Simulation summary

| Crystal | Space group | System | Functional | Remark | Result |
|---|---|---|---|---|---|
| In7AsSb6 | I-4m2 | tin on the indium site (Sn_In) (site 2 of 4), 1 in 14 | DFT (r2SCAN) | - | lattice parameter a 4.612 Å; c-axis length 45.53 Å; average nearest-neighbor distance at the 4-coordinate dopant site 2.877 Å; change in average atomic volume 1.066 % |
| RbHg2InTe4 | I222 | (010) surface plane, 13.2 Å film | DFT (LDA) | - | calculated E_gap 1.53 eV |
| CePt3B | Pm-3m | - | DFT-PBEsol | - | net spin moment 0.09 Bohr magnetons per atom |
| Cs2AgAuCl6 | I4/mmm | (100) surface plane, 14.4 Å film | DFT (LDA) | doubtful: it includes the strain energy of another functional's geometry | E_surf 0.26 J/m² |
| La2GeI2 | R-3m | sheet, 2 layers | DFT (LDA) | - | electron affinity (EA) 4.75 eV |
| BaFeP | P4/nmm | (100) surface, 5.7 Å film | hybrid DFT (HSE06) | - | calculated E_gap 0.00 eV |
| V2PdAuS4 | P-3m1 | Ta substituting for V, 1 in 8 | DFT-PBEsol | - | lattice parameter a 3.128 Å; c-axis length 15.04 Å; average nearest-neighbor distance at the 6-coordinate dopant site 2.394 Å; change in average atomic volume 1.758 % |
| Hf3Ge2 | P4/mbm | - | hybrid DFT (HSE06) | - | N(E) within ~0.2 eV of EF 0.482 states/eV per atom |
| Pt3Bi4Te2 | P31m | Br substituting for Te, 1 in 6 | DFT (LDA) | - | N(E) within ~0.4 eV of EF 0.457 states/eV per atom |
| Nb5Si3 | P63/mcm | Ga substituting for Si, 1 in 12 | hybrid DFT (HSE06) | doubtful: the cells may differ in a second way, such as a distortion that only some of them made, so their differences needn't come from the stated change | N(E) within ~0.4 eV of EF 0.391 states/eV per atom |
| Ti5Ta2Nb | Fmm2 | - | DFT (r2SCAN) | - | N(E) within ~0.4 eV of EF 1.257 states/eV per atom |
| In3GaAl2As2P4 | Cm | - | DFT (r2SCAN) | - | cell volume per atom 23.7 A^3/atom |